CsPrTe$_2$ (R$\bar{3}$m) / DFT (PBE) / ΔE$_f$ -1.42 eV per atom
Se (selenium) (R$\bar{3}$) / DFT (PBE) / ΔE$_f$ 0.20 eV per atom; vs measured: Se (amorphous): formation enthalpy 5 kJ/mol (relative to trigonal Se)
CrWCl$_6$ (P$\bar{3}$1m) / r2SCAN+U+rVV10 / ΔE$_f$ -1.18 eV per atom
Ti6AlGe (Amm2) / r2SCAN meta-GGA / ΔE$_f$ -0.30 eV per atom
BiB$_2$O$_3$F$_3$ (P1) / HSE06 hybrid DFT / ΔE$_f$ -2.41 eV per atom
BaLaAuTe$_3$ (Cmcm) / r2SCAN+rVV10 / ΔE$_f$ -1.53 eV per atom
Hg$_2$MoSe$_2$ (P3m1) / HSEsol / ΔE$_f$ -0.44 eV per atom
BaH$_2$ (barium hydride) (P4/nmm) / r2SCAN meta-GGA / ΔE$_f$ -0.61 eV per atom; vs measured: BaH2 (distorted PbCl2 type, Pnma): formation enthalpy -40.9 kcal/mol, or -0.591 eV/atom
Ba$_3$SrAl$_8$O$_{16}$ (P312) / r2SCAN meta-GGA / ΔE$_f$ -3.31 eV per atom
Sc$_4$Ir$_7$Si$_6$ (Im$\bar{3}$m) / r2SCAN meta-GGA / ΔE$_f$ -1.13 eV per atom
Au$_2$As$_2$O$_7$ (Imm2) / r2SCAN meta-GGA / ΔE$_f$ -0.70 eV per atom
Y$_3$AlO$_6$ (Cmc2$_1$) / HSE06 hybrid DFT / ΔE$_f$ -3.58 eV per atom
Be6Fe2O9 (Cm) / r2SCAN+U / ΔE$_f$ -2.49 eV per atom
Y$_5$C$_8$Cl$_2$ (C2/m) / DFT (PBE) / ΔE$_f$ -0.64 eV per atom
epsilon-Cu$_3$Sn (Pmmn), no spin / r2SCAN meta-GGA / ΔE$_f$ 0.03 eV per atom; vs measured: Cu3Sn (orthorhombic Cu3Ti type, Pmmn): formation enthalpy -0.085 eV/atom
Ba$_2$Nb$_5$O$_9$ (P4/mmm) / r2SCAN meta-GGA / ΔE$_f$ -2.83 eV per atom
beta-indium(III) iodide / r2SCAN+rVV10 / ΔE$_f$ -0.58 eV per atom; vs measured: formation enthalpy -249.1 kJ/mol, or -0.6454 eV/atom (298 K)
NaReO4 (Cmcm) / r2SCAN meta-GGA / ΔE$_f$ -1.95 eV per atom; vs measured: NaReO4 (I41/a): formation enthalpy -249.4 kcal/mol (298 K)
Tl$_2$ZrCl$_6$ (thallium zirconium chloride) (Fm$\bar{3}$m) / DFT (PBE) / ΔE$_f$ -1.56 eV per atom
MgCl$_2$·H$_2$O (P2$_1$) / r2SCAN meta-GGA / ΔE$_f$ -1.64 eV per atom; vs measured: MgCl2(H2O)1 (Pnma): formation enthalpy -231.03 kcal/mol, or -1.6697 eV/atom (298 K)
IrGe2 (Fm-3m) / r2SCAN meta-GGA / ΔE$_f$ -0.21 eV per atom
Nb4Co8Ga3Si (Pm-3m) / r2SCAN meta-GGA / ΔE$_f$ -0.37 eV per atom
CuMnF4 (Cc) / r2SCAN meta-GGA / ΔE$_f$ -2.37 eV per atom
BaGe$_2$ (barium digermanide) (P6$_3$mc) / r2SCAN meta-GGA / ΔE$_f$ -0.55 eV per atom
Co$_5$Fe$_4$Ge$_3$O$_{16}$ (C2) / r2SCAN meta-GGA / ΔE$_f$ -1.49 eV per atom
Fe(OH)Cl (P6$_3$mc) / r2SCAN+rVV10 / ΔE$_f$ -1.17 eV per atom
2H-CdI2 (P-3m1) / HSE06+D3 / ΔE$_f$ -0.68 eV per atom; vs measured: formation enthalpy -203 kJ/mol (CdI2 type)
LiTlTe (Cmcm) / r2SCAN+rVV10 / ΔE$_f$ -0.72 eV per atom
TlFeSe$_2$ (Pna2$_1$) / r2SCAN meta-GGA / ΔE$_f$ -0.43 eV per atom
KLi$_2$NbO$_4$ (P3$_1$21) / r2SCANh / ΔE$_f$ -2.51 eV per atom
K$_2$RuSe$_2$ (Immm) / r2SCAN meta-GGA / ΔE$_f$ -0.76 eV per atom
K9V2P4F5 (Cm) / r2SCAN meta-GGA / ΔE$_f$ -1.74 eV per atom